Simulation summary

orthorhombic PtNi₃S₄ in No. 69 was studied in PET-OMat-S (machine-learned potential), where its bulk modulus K equals 107 GPa. Within r2SCAN meta-GGA, a neutral Pt-on-Ag antisite defect in monoclinic AgPt₃ in No. 12 (supercell of 36 atoms, under silver-rich conditions) is found to have a formation energy E_f of 0.20 eV. Within HSE06 hybrid DFT, the rhombohedral ScRbTe₂(11-20) surface in No. 166 (6.4-Å-thick slab) is found to have a conduction band minimum below the vacuum level of 2.76 eV. the monoclinic HgNa₂F₄(001) surface in No. 12 (15.3-Å-thick slab) was studied in DFT-LDA, where its conduction band minimum below the vacuum level equals 4.44 eV. Ag at the Rh position in tetragonal Sn₂IrRhBa in No. 129 (10% Ag substitution) was studied in OFR2, where its D(E) averaged from about 0.4 eV below to about 0.4 eV above E_F equals 0.675 states/eV per atom. orthorhombic MoSe₃ in No. 63 was studied in r2SCAN+rVV10, where its bulk modulus K equals 40 GPa. Within r2SCAN+SOC, Zn at the Mg position in tetragonal Rh₂MgSi in No. 123 (site fraction 1/8) is found to have a D(E) averaged from about 0.4 eV below to about 0.4 eV above E_F of 0.329 states/eV per atom. Within HSE06 hybrid DFT, In at the Ga position (site 1 of 4) in triclinic Al₄Ga₄NP₇ in No. 1 (site fraction 1/8) is found to have a ΔE_sub of 0.66 eV. Within DFT-LDA, orthorhombic Al₅AsTe₂Se₂ in No. 71 is found to have an enthalpy of formation of -0.36 eV atom⁻¹. Within AM05, monoclinic AlScY₄O₉ in No. 14 is found to have an electron band mass of 0.59 m_0. Sr at the La position in tetragonal In₆YLa in No. 123 (site fraction 1/4) was studied in SevenNet-l3i5 (machine-learned potential), where its ΔE_sub equals 0.73 eV. the tetragonal AlCo₄Ti₅(110) surface in No. 123 (4.1-Å-thick slab) was studied in DFT (PBEsol), where its surface formation energy equals 1.94 J m⁻². Within DFT (PBEsol), fluorite-type MgF₂ in No. 225 is found to have a hole effective mass (harmonic mean over directions) of 1.951 m_0, a modulus of rigidity (Hill average) of 38.44 GPa, a modulus of elasticity (Hill average) of 103.7 GPa, a C11 of 282.0 GPa, a C12 of 30.52 GPa and a C44 of 12.28 GPa. In experiments on MgF2 (P42/mnm), the Young's modulus is 137 GPa. In experiments on MgF2 (rutile, P42/mnm), the shear modulus is 55.06 GPa (polycrystal, 298 K, ultrasonic pulse). monoclinic Li₄Si₂SeS₅ in No. 8 was studied in DFT (PBEsol), where its bulk modulus K equals 37 GPa. the hexagonal AlFe₃(10-10) surface in No. 194 (8.8-Å-thick slab) was studied in HSE06 hybrid DFT, where its D(E) averaged from about 0.2 eV below to about 0.2 eV above E_F equals 0.278 states/eV per atom, its spin polarization near the Fermi level equals -16.51 % and its largest local magnetic moment (spin contribution) equals 3.088 μ_B. the tetragonal PtLaBN(100) surface in No. 129 (7.6-Å-thick slab) was studied in HSE06 hybrid DFT, where its calculated electronic band gap equals 0.00 eV. In experiments on bulk PtLaBN (P4/nmm), the band gap is 0 eV (a metal, no gap).